Formula & Symmetry & System & Theory & Remark & top zone-centre optical mode [cm^-1] \\
\hline
SrVF6 & R-3m & - & AM05 & without LO-TO splitting & 617 \\
Hg5ZnS2Te4 & P3m1 & - & r2SCAN & without LO-TO splitting & 296 \\
Sc2TiB6 & P6/mmm & - & LDA & without LO-TO splitting & 879 \\
InGaZnO4 & R3m & -3% uniaxial strain along [11-20] & PBEsol & without LO-TO splitting & 627 \\
CdHfO3 & R-3 & on the lattice of CaHfO3 & r2SCAN & without LO-TO splitting & 638 \\
CsBe4P3 & P4/mmm & +2% uniaxial strain along [100] & r2SCAN & without LO-TO splitting & 608 \\
PbSi4C & Imm2 & -3.6% uniaxial strain along [010] & PET-OMat-S (machine-learned potential) & without LO-TO splitting & 553 \\
MgZnPb2Br8 & C2/m & -3% uniaxial strain along [010] & rVV10 & without LO-TO splitting & 222 \\